First-principles data

At the rev-vdW-DF2 level, a 5-layer stack of GaSe in AbbA BccB AbbA BccB AbbA stacking (stacking order: bottom → top, anions: uppercase) (remark: not checked against measurements) shows a calculated bandgap of 0.9 eV. According to HSE06 on r2SCAN+rVV10 geometries, a 5-layer stack of WSe2 in AbA BcB CbC AcA CbC stacking (stacking order: bottom → top, anions: uppercase) (remark: not checked against measurements) has a calculated bandgap of 1.6 eV. According to r2SCAN+rVV10, the 180° DW on (10-10) in wurtzite-type CdSe (zigzag 180° wall with IDB* atomic structure, +3% biaxial strain ⊥ Ps) (remark: not checked against measurements; small changes of the gap are unreliable) has a calculated bandgap (of a single domain, on the supercell's k-mesh) of 1.0 eV, a calculated bandgap (with the walls, on the supercell's k-mesh) of 1.0 eV, a ΔEv (relative to single domain) of 0.02 eV and a CBM relative to the single-domain CBM of 0.02 eV. At the r2SCAN+rVV10 level, Hf0.5Zr0.5O2:(Gd,Ta) in the polar Pca2₁ phase, on 6.25% and 6.25% of cation sites respectively (fully relaxed, single Hf14Zr14Gd2Ta2O64 SQS) (remark: not checked against measurements; 4f levels left out) shows a calculated bandgap (counting any defect levels) of 4.2 eV. At the r2SCAN+rVV10 level, Ge-substituted ZrO2 with the tetragonal P42/nmc structure and an Ge cation fraction of 6.25% (epitaxially strained to the (001) plane of the polar phase at -1% biaxial strain, in its own lowest-energy orientation, single Zr30Ge2O64 SQS) (remark: not checked against measurements) shows a calculated bandgap (counting any defect levels) of 4.7 eV. At the DFT (LDA) level, polar orthorhombic (Pca21) HfO2 with Ni on 6.25% of the cation sites and compensating vacancies on 3.12% of the O sites (stress-free, one quasi-random Hf30Ni2O62 cell) (remark: not checked against measurements) shows a calculated bandgap (counting any defect levels) of 0.5 eV. According to HSE06 on r2SCAN+rVV10 geometries, O-deficient, Sr-doped monoclinic HfO2 (P21/c), 3.12% of cation sites holding Sr and 1.56% of O sites empty for charge neutrality (epitaxially strained to the (001) plane of the polar phase at +2% biaxial strain, in its own lowest-energy orientation, single Hf31SrO63 SQS) (remark: not checked against measurements) has a calculated bandgap (counting any defect levels) of 5.4 eV. According to DFT (PBEsol), Zn and Si co-doped wurtzite AlN (16.7% and 16.7% of cation sites, respectively) ((0001) film, biaxial strain ε = -3%, one quasi-random cation arrangement in an Al32Zn8Si8N48 cell) (remark: the same calculation in HSE06 missed its lab check) has a calculated bandgap (counting any defect levels) of 2.5 eV. At the hybrid DFT (HSE06) level, wurtzite GaN with Er on 25% of the cation sites (stress-free, one quasi-random Ga36Er12N48 cell) (remark: this method missed its lab check; 4f levels left out) shows a calculated bandgap (counting any defect levels) of 3.1 eV. At the DD-PBE0 on r2SCAN+rVV10 geometries level, TiO2 (structure type: anatase) (coherently strained (001) film, biaxial ε∥ = +2%, I41/amd symmetry) (remark: not checked against measurements) shows a calculated bandgap of 3.3 eV. At the DFT (PBEsol) level, layered hexagonal (held flat) Al0.75Sc0.25N with Ca on 4.17% of the cation sites and Zr on 4.17% of the cation sites (stress-free, one quasi-random Al32Sc12Zr2Ca2N48 cell) (remark: the same calculation in HSE06 missed its lab check) shows a calculated bandgap (counting any defect levels) of 1.6 eV. According to DFT (r2SCAN), layered hexagonal (held flat) GaN with Lu on 33.3% of the cation sites (stress-free, one quasi-random Ga32Lu16N48 cell) (remark: the same calculation in HSE06 missed its lab check) has a calculated bandgap (counting any defect levels) of 1.5 eV. At the HSE06 on r2SCAN+rVV10 geometries level, tetragonal (P42/nmc) Hf0.5Zr0.5O2 with Y on 6.25% of the cation sites and compensating vacancies on 1.56% of the O sites (clamped to the polar phase's (001) plane at +1% biaxial strain, in its own lowest orientation, one quasi-random Hf15Zr15Y2O63 cell) (remark: not checked against measurements; the tetragonal cell is distorted, and is tetragonal only on average) shows a calculated bandgap (counting any defect levels) of 5.7 eV. According to HSE06 on r2SCAN+rVV10 geometries, polar orthorhombic (Pca21) Hf0.5Zr0.5O2 with Al on 6.25% of the cation sites, compensating vacancies on 1.56% of the O sites and uncompensated vacancies on 1.56% of the O sites (stress-free, one quasi-random Hf15Zr15Al2O62 cell, uniform polarization reversal with oxygen crossing the cation planes, through Pbcm) has a calculated bandgap (at the transition state) of 1.9 eV. According to r2SCAN+rVV10, (La, F)-codoped HfO2 in the antipolar Pbca structure (6.25% cation and 3.12% anion substitution, respectively) (fully relaxed, single Hf30La2O62F2 SQS) (remark: not checked against measurements) has a calculated bandgap (counting any defect levels) of 4.7 eV. According to hybrid DFT (HSE06), O-deficient, Ca-doped monoclinic Hf0.5Zr0.5O2 (P21/c), 6.25% of cation sites holding Ca and 3.12% of O sites empty for charge neutrality (fully relaxed, single Hf15Zr15Ca2O62 SQS) (remark: not checked against measurements) has a calculated bandgap (counting any defect levels) of 5.4 eV. According to r2SCAN+rVV10, Pca21-phase HfO2 doped with 6.25% Y and 6.25% Sc (cation-site basis) and containing 3.12% compensating O vacancies (O-site basis) (fully relaxed, single Hf28Y2Sc2O62 SQS) (remark: not checked against measurements) has a calculated bandgap (counting any defect levels) of 4.1 eV. At the HSE06 on r2SCAN+rVV10 geometries level, NaCl-type GaN with Nd substituting 4.17% of the cations (fully relaxed, single Ga46Nd2N48 SQS) (remark: this method missed its lab check; 4f levels left out) shows a calculated bandgap (counting any defect levels) of 1.7 eV. According to DFT (PBEsol), zinc blende ZnO doped with 16.7% Mg on the cation sites (fully relaxed, single Zn40Mg8O48 SQS) (remark: the same calculation in HSE06 missed its lab check) has a calculated bandgap (counting any defect levels) of 1.0 eV. According to DFT (PBEsol), ZrO2 in the tetragonal P42/nmc structure with Mg replacing 3.12% of the cations, charge-balanced by vacancies on 1.56% of the O sites (epitaxially strained to the (111) plane of the polar phase at -1% biaxial strain, in its own lowest-energy orientation, single Zr31MgO63 SQS) (remark: not checked against measurements) has a calculated bandgap (counting any defect levels) of 4.0 eV. According to DFT (PBEsol), polar orthorhombic (Pca21) HfO2 with Si on 6.25% of the cation sites (clamped to the polar phase's (001) plane at +1% biaxial strain, in its own lowest orientation, one quasi-random Hf30Si2O64 cell) (remark: not checked against measurements) has a calculated bandgap (counting any defect levels) of 4.4 eV. According to HSE06 on r2SCAN+rVV10 geometries, ZrO2:Pb (Pca2₁, 6.25% cation-site substitution, 3.12% of O sites vacant for charge balance) (fully relaxed, single Zr30Pb2O62 SQS) (remark: not checked against measurements) has a calculated bandgap (counting any defect levels) of 3.9 eV. At the HSE06 on r2SCAN+rVV10 geometries level, AlN in the NaCl (B1) structure containing 12.5% magnesium and 12.5% zirconium on the metal sites (fully relaxed, single Al36Mg6Zr6N48 SQS) (remark: this method missed its lab check) shows a calculated bandgap (counting any defect levels) of 2.8 eV. According to HSE06 on r2SCAN+rVV10 geometries, polar orthorhombic (Pca21) Hf0.5Zr0.5O2 with Sm on 6.25% of the cation sites and compensating vacancies on 1.56% of the O sites (stress-free, one quasi-random Hf15Zr15Sm2O63 cell, uniform polarization reversal with oxygen crossing the cation planes, through Pbcm) (remark: 4f levels left out) has a calculated bandgap (at the transition state) of 4.9 eV.